DFT results

According to DFT-LDA, PtZr₂S₃Se₃ in No. 156 has a ΔHf of -1.2 eV atom⁻¹.
At the DFT (r2SCAN) level, Al₄N₃P in No. 8 shows an atomic volume of 13 Å^3/atom.
At the LAK level, Y₂ZnIn in No. 123 (-2.4% axial strain in the [001] direction) shows an atomic volume of 26 Å^3/atom.
According to PET-OMat-S (machine-learned potential), InAl₃AsP₃ in No. 38 (remark: without LO-TO splitting) has a top zone-centre optical mode of 403 cm⁻¹.
At the PET-OMat-S (machine-learned potential) level, ZrMo2SiC4 in P3m1 shows a lowest ω_opt(Γ) (< 0 if imaginary) of 88.67 cm⁻¹.
According to DFT (PBEsol), Cd₂AlAsN₄ in No. 31 has a Hill-averaged shear modulus GH of 66.92 GPa, a Young's modulus (Voigt–Reuss–Hill average) of 175.4 GPa, a highest Γ-point phonon frequency of the simulation cell of 811.7 cm⁻¹, a VRH Poisson's ratio of 0.310, a longitudinal sound speed in the polycrystalline material of 6.268 km s⁻¹ and a S-wave velocity of the polycrystalline material of 3.286 km s⁻¹.
At the DFT (r2SCAN) level, YNb₂Ru₃ in No. 123 shows a calculated bandgap energy of 0.0 eV.
According to MS-PBEl, AlTe in Fm-3m (+0.75% uniaxial strain along [001]) has an atomic volume of 25 Å^3/atom.
At the PET-MAD-S 1.6 (machine-learned potential) level, Ta₃Nb₅ in No. 123 (remark: without LO-TO splitting) shows a top zone-centre optical mode of 180 cm⁻¹.
According to DFT (PBEsol), Cs2K2OAt2 in I4/mmm has a lowest ω_opt(Γ) (< 0 if imaginary) of 27.29 cm⁻¹.
At the DFT (PBEsol) level, AgAl₃As₂Te₂ in No. 115 (+1.6% equibiaxial strain in (100)) shows a strain energy Es of 4.634 meV atom⁻¹ and an average in-plane stress (σxx + σyy)/2 (tensile > 0) of 1.756 GPa.
At the DFT (r2SCAN) level, SrTiF₅ in No. 15 shows a lowest ω_opt(Γ) (< 0 if imaginary) of 36.19 cm⁻¹.
At the hybrid DFT (HSE06) level, Rb₂ThPbSeS₃ in No. 6 (remark: doubtful) shows a harmonic average of the effective mass of holes over crystal directions of 0.591 m_0.
At the DFT (r2SCAN) level, LiRuF₆ in No. 149 (remark: without LO-TO splitting) shows a top zone-centre optical mode of 655 cm⁻¹.
At the rVV10 level, Zr3S2Se4 in R3 (+2% uniaxial strain along [0001], other dimensions held) shows a strain energy Es of 1.204 meV atom⁻¹ and an axial stress under uniaxial loading (tensile positive) of 0.727 GPa.
According to DFT (r2SCAN), Cu2AlTlSe4 in I-4 has an atomic volume of 24 Å^3/atom.
At the DFT (PBEsol) level, BeMgCd2Te4 in Cm shows an atomic volume of 31 Å^3/atom.
At the hybrid DFT (HSE06) level, Ti₂SiGe₃ in No. 38 shows an atomic volume of 15 Å^3/atom.
According to DFT (PBEsol), Sr₂Ru₂NiIrAs₄ in No. 21 (-3.6% equibiaxial strain in (010)) has a lowest ω_opt(Γ) (< 0 if imaginary) of 11.29 cm⁻¹.
According to evGW0@PBEsol, Sc2S2Te in Immm (+3% biaxial strain in the (100) plane) has a calculated bandgap energy of 2.0 eV.
According to PET-MAD-S 1.6+D3(BJ) (machine-learned potential), AgNCO in No. 11 (-4.5% axial strain in the [100] direction) has a lowest ω_opt(Γ) (< 0 if imaginary) of 37.84 cm⁻¹.
According to HSE12, W2MnRu in Fm-3m (remark: doubtful: the cell isn't fully relaxed) has a calculated bandgap energy of 0.0 eV.
According to DFT (r2SCAN), ZnAlBO₄ in No. 82 (+0.8% equibiaxial strain in (001)) has a lattice constant a of 4.534 Å, a c-axis lattice parameter of 6.920 Å, a mass per unit volume of 3.903 g cm⁻³, an average nearest-neighbor distance of 1.591 Å, a shortest Al nearest-neighbour distance of 1.771 Å and a distance from Al to its farthest first-shell neighbor of 1.771 Å.
According to DFT (r2SCAN), laughing gas in No. 62 (pressurized to 4 GPa) has a calculated bandgap energy of 6.1 eV.